First-principles data

r2SCAN+rVV10 run on Sb₄Sc₅Te (Immm) finished: specific surface energy of the easiest face in its most favourable termination = 0.69 J/m^2, WF of the most easily formed facet in its most stable termination = 3.93 eV
HSE06 (on a learned potential's structures, which DFT didn't relax again where its forces were small, with any size correction from that potential's own relaxations, and in HSE06's lattice) run on baddeleyite-type hafnia finished: 3D migration barrier of interstitial H (HSE06) = 1.447 eV